formula; space group; system; method; b-axis lattice thermal conductivity of a single 100 nm grain [W/m-K]
Gd(SO4)Cl; P21/c, #14; at T = 300 K; r2SCAN meta-GGA; 1.3